Crystal  System  Functional  Remark  Lowest segregation energy E_seg,min with respect to the most stable solute site in bulk Cu (negative if bound) [eV]
Al at the Σ9 (114)[1-10] symmetric tilt boundary in face-centred cubic Cu  0.92 solute atoms per nm²  GGA-PBEsol  the same calculation in r2SCAN missed its lab check; a lower structure may exist  -0.11